{"formula": "MoSi3C4", "sg": "Fmm2", "case": "Aem2 order", "xc": "HSE06 hybrid DFT", "remark": "doubtful: it includes the strain energy of another functional's geometry", "ΔE vs. Pmm2 order [meV per atom]": 12.21}
{"formula": "monoclinic C3 Nb2 Zr2", "sg": "#12", "xc": "DFT (PBEsol)", "calculated bandgap energy [eV]": 0.0}